{"compound": "bond-switch-generated a-SiO₂ of normal density", "system": "reaction Si-O + HF → Si-F + H-O of one molecule with one Si-O bond, average of 3 typical bonds", "method": "PBE0-D3(BJ) on r2SCAN+rVV10 geometries", "remark": "the same calculation in r2SCAN+rVV10 missed its lab check on reaction energies; the glass is a bond-switching model", "reaction energy relative to the gas-phase molecule and the pristine glass (negative = exothermic) [eV]": 0.22}
{"compound": "the reaction CHCHCCH* → CHCHCC* + H* on Cu(111)", "method": "optB88-vdW//rev-vdW-DF2", "remark": "not checked against measurements", "reaction energy E_rxn, non-interacting separate adsorbates [eV]": 0.35}
{"compound": "pristine C54-TiSi₂(001)", "system": "reaction Hf(NMe2)4 → Hf(NMe2)3* + NMe2* (Hf(NMe2)4 = tetrakis(dimethylamido)hafnium) at a full inhibitor layer of bis(dimethylamino)dimethylsilane (bound by SiMe2(NMe2)2 → SiC4H12N* + C2H6N*; 1.3 per nm²), surface cell area 1.57 nm²", "method": "rev-vdW-DF2//r2SCAN+rVV10", "remark": "not checked against measurements; a product has no bond to the surface, and might desorb; the inhibitors move aside, over an unknown barrier; the slab has a lower form", "energy change of reaction from isolated reactants to adsorbed products [eV]": 1.90}
{"compound": "reaction Ru(tmm)* → Ru(CH2C(CH)CH2)* + H* on Ru(10-11)", "system": "tmm: trimethylenemethane", "method": "RPBE//rev-vdW-DF2", "remark": "this method puts whole depositions too far uphill", "reaction energy E_rxn, non-interacting separate adsorbates [eV]": -0.13}
{"compound": "a-TiO₂ slab with 4.1 surface OH per nm²", "system": "reaction O-H* + SiMe3(NMe2) → O-SiMe3* + HNMe2 (SiMe3(NMe2) = (dimethylamino)trimethylsilane), surface cell area 1.46 nm²", "method": "r2SCAN+rVV10", "remark": "not checked against measurements; one patch of a glass that a learned potential made", "energy change of reaction from isolated reactants to adsorbed products [eV]": -1.62, "reaction energy between isolated reactants and isolated products [eV]": -1.23, "gaseous product desorption energy [eV]": 0.40}
{"compound": "elementary step C₂H₄* + * → CH₂CH* + H* on Pt(111)", "method": "optB88-vdW//rev-vdW-DF2", "remark": "not checked against measurements", "reaction energy E_rxn, non-interacting separate adsorbates [eV]": 0.18}
{"compound": "non-crystalline TiSi₂O₆", "system": "reaction Ti-O + H2O → Ti-OH + H-O of one molecule with one Ti-O bond, local environment of one typical 1.8 Å bond: 5 O around the attacked Ti, 1 Si and 1 Ti on the leaving O, whose remaining bond makes 123° with that bond", "method": "rev-vdW-DF2 on r2SCAN+rVV10 geometries", "remark": "the same calculation in r2SCAN+rVV10 missed its lab check on reaction energies; a learned potential made the glass; other bonds change too; the search is unsure in glasses with a metal; the attacked bond doesn't fully break", "reaction energy relative to the gas-phase molecule and the pristine glass (negative = exothermic) [eV]": 0.02}
{"compound": "elementary step CHCH₂CH₂C* + * → CCH₂CH₂C* + H* on Ir(111)", "method": "RPBE//rev-vdW-DF2", "remark": "not checked against measurements", "reaction energy E_rxn, non-interacting separate adsorbates [eV]": -0.59}
{"compound": "bond scission in MoOCl₄* yielding MoOCl₃* + Cl* on hexagonal MoSi₂(101̄1) terminated by Si atoms", "method": "optB88-vdW//rev-vdW-DF2", "remark": "this method puts whole depositions too far uphill", "reaction energy E_rxn, non-interacting separate adsorbates [eV]": -0.87}
{"compound": "amorphous Al2O3 with 7.2 OH per nm²", "system": "reaction [C6H6N]* + AlMe2(OiPr) → Me* + [C6H6N]AlMe(OiPr) (AlMe2(OiPr) = isopropoxodimethylaluminium) at a full inhibitor layer of aniline (bound by aniline + OH* → C6H6N* + H2O; 4.5 per nm²), 1.11 nm² cell", "method": "ωB97M-V//r2SCAN+rVV10", "remark": "not checked against measurements; one patch of a glass that a learned potential made; the slab has a lower form", "energy change of reaction from isolated reactants to adsorbed products [eV]": -0.21, "reaction energy between isolated reactants and isolated products [eV]": 0.69}
{"compound": "elementary step MoCl₄* + B* → MoCl₃* + BCl* on Mo(111)", "method": "RPBE//rev-vdW-DF2", "remark": "this method puts whole depositions too far uphill", "reaction energy E_rxn, non-interacting separate adsorbates [eV]": -1.53}
{"compound": "otherwise bare Si(001)-(2×1) with one P atom immediately beneath the site", "system": "reaction BH2* → BH* + H* (decomposition of an adsorbed fragment; the group's H moves to a surface Si atom that is three or more bonds from its site, and its B atom bonds to a surface Si atom that is two bonds from its site) at the two atoms of one dimer (Si-BH2 and Si-H), 2.36 nm² supercell", "method": "RPBE//r2SCAN+rVV10", "remark": "not checked against measurements; the surface rearranged as it relaxed", "E_rxn [eV]": 0.14, "reaction energy for forming the product at the most favorable site found [eV]": -0.29}
{"compound": "dissociation of Ta(NH₃)* into Ta(NH₂)* and H* on N-terminated ε-TaN(101̄1)", "method": "rev-vdW-DF2", "remark": "this method puts whole depositions too far uphill", "reaction energy E_rxn, non-interacting separate adsorbates [eV]": -1.44}
{"compound": "scission of C₂H₆* into C₂H₅* and H* on the (100) face of the δ phase of Ni₂Si terminated by Ni (axes b < a < c)", "method": "optB88-vdW//rev-vdW-DF2", "remark": "not checked against measurements", "reaction energy E_rxn, non-interacting separate adsorbates [eV]": 0.36}
{"compound": "*CHCHCHC → *CHCHCC + *H on Al₃Ti(110) (Al-terminated)", "method": "r2SCAN+rVV10//rev-vdW-DF2", "remark": "not checked against measurements", "reaction energy E_rxn, non-interacting separate adsorbates [eV]": 0.65}
{"compound": "reaction AlH2(dmap)* → AlH(dmap)* + H* on Al-terminated θ-CuAl2(001)", "system": "dmap: 1-dimethylamino-2-propoxide", "method": "r2SCAN+rVV10//rev-vdW-DF2", "remark": "this method puts whole depositions too far uphill", "reaction energy E_rxn, non-interacting separate adsorbates [eV]": 0.40}
{"compound": "elementary step CCHCHCHO* + * → CCHCHCO* + H* on W(110)", "method": "optB88-vdW//rev-vdW-DF2", "remark": "not checked against measurements", "reaction energy E_rxn, non-interacting separate adsorbates [eV]": -0.60}
{"compound": "dissociation of Mo((CH₃)₃CNH)(NH₂)* into Mo(NH₂)* and (CH₃)₃CNH* on Mo/N-terminated β-Mo₂N(001)", "method": "rev-vdW-DF2", "remark": "this method puts whole depositions too far uphill; the program warned about an electronic state", "reaction energy E_rxn, non-interacting separate adsorbates [eV]": 0.84}
{"compound": "Si(100)-(2×1), with one H on each dimer atom", "system": "reaction AcOH → OAc* + H* (by O-H scission, opening one of the surface's Si-Si bonds; AcOH = acetic acid), 1.18 nm² cell", "method": "rev-vdW-DF2//r2SCAN+rVV10", "remark": "not checked against measurements", "energy change of reaction from isolated reactants to adsorbed products [eV]": -0.71}
{"compound": "the reaction SiClOC(CH3)(CHC(CH3)(O))* → SiOC(CH3)(CHC(CH3)(O))* + Cl* on Ru/Si-terminated CsCl-type RuSi(110)", "method": "r2SCAN+rVV10//rev-vdW-DF2", "remark": "not checked against measurements", "reaction energy E_rxn, non-interacting separate adsorbates [eV]": 0.79}
{"compound": "H₂O* -> OH* + H* on γ-TiAl(110) with Al termination", "method": "r2SCAN+rVV10//rev-vdW-DF2", "remark": "not checked against measurements; the slab's lower magnetic state isn't used", "reaction energy E_rxn, non-interacting separate adsorbates [eV]": -1.32}
{"compound": "Mo(PF₃)* → Mo* + PF₃* step on silicon-terminated Mo₃Si(110)", "method": "optB88-vdW//rev-vdW-DF2", "remark": "this method puts whole depositions too far uphill", "reaction energy E_rxn, non-interacting separate adsorbates [eV]": -0.01}
{"compound": "reaction Al(CH2CHCH2)(N(CH3)2)2* → Al(CH2CHCH2)(N(CH3)2)* + N(CH3)2* on Al/Ir-terminated IrAl(110)", "method": "r2SCAN+rVV10//rev-vdW-DF2", "remark": "this method puts whole depositions too far uphill", "reaction energy E_rxn, non-interacting separate adsorbates [eV]": 0.12}
{"compound": "a-HfO₂ slab with 6.7 surface OH per nm²", "system": "reaction [C4H10N]* + Hf(NMe2)4 → NMe2* + [C4H10N]Hf(NMe2)3 (Hf(NMe2)4 = tetrakis(dimethylamido)hafnium) at a full inhibitor layer of butylamine (bound by BuNH2 + OH* → C4H10N* + H2O; 4.2 per nm²), less one molecule per cell,, surface cell area 1.19 nm²", "method": "HSE06-D3(BJ)//r2SCAN+rVV10", "remark": "not checked against measurements; one patch of a glass that a learned potential made", "reaction energy between isolated reactants and isolated products [eV]": 0.42}